Calculated properties

At the an optimally tuned hybrid with spin-orbit coupling level, BaGa₃AlThN₆ (P1, #1) shows a calculated E_gap of 3.42 eV.

According to linear response in r2SCAN, BaNb₆S₈ (P6̄, #174) has an EPC constant λ calculated with r2SCAN of 0.24.

According to r2SCAN, Mg2CdO3 (P-3m1) has a density of 5.49 g cm⁻³, an E_compound − E_competing phases of 53 meV per atom and an E_coh per atom of 4.52 eV atom⁻¹.

According to r2SCAN, the (103̄) surface plane of Sc₄TiTaMo₄C₁₀ (P2/m, #10) (another cut) has an E_surf of 2.14 J m-2.